[r²SCAN] reduced-density amorphous InGaZnO4 (ρ = 5.53 g cm⁻³), O vacancy (charge +1; the missing O was bonded to 3 In and 1 Zn; nearest metals In at 1.9 Å, Zn at 2.2 Å, In at 2.5 Å, In at 2.8 Å and In at 2.9 Å) (remark: not checked against measurements; a learned potential made the glass; this form is never the stable one in HSE06): standard deviation of the whole ESR pattern from In, Ga and H hyperfine splittings = 244.1 mT, standard deviation of the whole ESR pattern from In, Ga and H hyperfine splittings (without the nucleus that adds most) = 33.3 mT, participation ratio of the spin (as a share of a cell of about 170 atoms) = 0.059